Formula & Space group & System & Theory & γ$_{surf}$ [J/m2] \\
\hline
In2AlSb3 & I-4m2 & (100) surface, 6.8 Å film & PET-OMat-S (machine-learned potential) & 0.4 \\
ordered HgSe$_{0.4}$Te$_{0.6}$ & #160 & (11$\bar{2}$0) facet, thickness t = 9.0 Å & DFT (PBEsol) & 0.1 \\